First-principles data

Q: What does r2SCAN-D4/SMD//B3LYP-D4 give for the attack of HCl on Sn(CH3)(OH)2-OSn(OH)2CH3 (a cluster representing a tin-oxo resist) that breaks the Sn–O bond in water (3 additional explicit water molecules, 1 M pre-associated etchant, alternative to the lowest pathway found, incoming group binds to the metal first) (remark: this method missed its lab check; the vibrations don't confirm a saddle; the metal has fewer neighbors than in many solids, so may react far more easily than its film; the metal may hold too few waters; ωB97M-V's barriers on metals are below measured ones; forms with a further bridge, which can be much lower, were left out)?
A: The Gibbs free energy of activation ΔG‡ at 25 °C for the greatest climb from the reactants or any previously reached minimum is 21.9 kJ mol⁻¹.

Q: What does transition-state theory on RPBE give for a single Ti adatom on 1.5% biaxially tensile-strained Ni(111) (remark: not checked against measurements; only a scale, as the barrier is under 3 kT)?
A: The Γ_hop per path in the easiest direction at 250 °C is 1.7e+11 s⁻¹ and the Γ_hop per path in the easiest direction at 400 °C is 3.2e+11 s⁻¹.

Q: What does r2SCAN+rVV10 give for the reaction PH3(g) + Cl* → PH2* + HCl(g) (exchange with a surface group; the two bonds swap partners) at a surface Si atom that is rebonded to a step on stepped Cl-covered Si(001)-(2×1) with SB steps of the rebonded type (A = 4.73 nm² per surface cell) (remark: not checked against measurements; a higher saddle may lie on the way; the saddle covers only a later part of the step; the saddle covers only part of the step)?
A: The Ea,rev (from adsorbed products) is 0.10 eV.

Q: What does r²SCAN give for a Ga atom (with a share of the trapped electrons; neighbours O at 1.96, 2.04, 2.07 and 2.17 Å; nearest metal Ga at 2.87 Å; 1.81 Å from the defect) at an O vacancy holding one H (charge -1; as H on metal; the missing O was bonded to 1 In and 2 Ga; nearest metals In at 1.8 Å, Ga at 1.8 Å, Ga at 2.4 Å, Ga at 3.2 Å and Ga at 3.3 Å) in amorphous 1:4:1 indium-gallium-zinc oxide (remark: not checked against measurements; a learned potential made the glass; metals trap two of the electrons, and in HSE06 such forms are almost never as stable as charge +1; without the cell's charged background, about 0.2 eV higher per unit of positive charge; with the core hole its sign may differ)?
A: The initial-state Ga 1s core-level binding energy shift relative to the Ga average in the defect-free film is 0.23 eV and the initial-state gallium 1s core-electron binding energy minus that of the same atom without the defect is 0.27 eV.

Task: estimate the result of a collision-limit estimate on CCSD(T)//PBE0-D3(BJ) for the gas-phase reaction Ta(SiH3)Cl4 → TaCl4 + SiH3 (remark: not checked against measurements).
Answer: log10 of the upper-bound first-order rate constant (s⁻¹) in the high-pressure limit at 200 °C -2.5 and log10 of the upper-bound first-order rate constant (s⁻¹) in the high-pressure limit at 300 °C 1.0

Task: estimate the rev-vdW-DF2//r2SCAN+rVV10 result for the etch step (*N)Si(OH)3 + H2O(g) → *NH + Si(OH)4(g) (H2O breaking the last Si-N back bond, with a neighbouring group of the surface as the proton's relay; once the site has reacted with 2 H2O) on amorphous Si3N4 surface terminated with 4.3 NH2 and 4.3 NH per nm² (Si site, reactant r(Si-O) = 1.63, 1.64, 1.64 Å and r(Si-N) = 1.71 Å, rupture of the 1.71 Å bond, A_cell = 1.16 nm²) (remark: r2SCAN+rVV10 missed its lab check on barriers; a lower path may exist; its edge-sharing tetrahedra may be unusually reactive; one patch of a glass that a learned potential made; one site of one small amorphous model; the surface is metastable, as it has a lower form).
Answer: forward barrier from the adsorbed state 3.63 eV, ΔETS vs. isolated reactants 3.04 eV and Ea,rev (from adsorbed products) 3.41 eV

Q: What does r2SCAN+rVV10 give for diamond(111), with one H on each top C atom, after adsorbing 1.1 O per nm² (surface area of 0.88 nm² per cell) (remark: this method missed its lab check on level shifts)?
A: The ΔV_vac relative to the unmodified surface, referenced to the bulk-like potential in the slab interior is 0.13 eV.

Task: estimate the LAK ΔSCF on r2SCAN geometries result for an O atom (neighbours In at 2.15 Å (which has 5 O), In at 2.16 Å (5 O), In at 2.16 Å (4 O), In at 2.52 Å (5 O); 2.48 Å from the defect) at an O vacancy holding one H (charge -1; as H on metal; the missing O was bonded to 3 In and 1 Ga; nearest metals In at 1.8 Å, Ga at 1.9 Å, In at 2.4 Å, In at 2.8 Å and In at 3.4 Å) in amorphous 10:1:1 indium-gallium-zinc oxide (remark: not checked against measurements; a learned potential made the glass; it may ionize in a larger cell; metals trap two of the electrons, and in HSE06 such forms are almost never as stable as charge +1; without the cell's charged background, about 0.2 eV higher per unit of positive charge).
Answer: O 1s core-level binding energy shift relative to the O average in the defect-free film -0.24 eV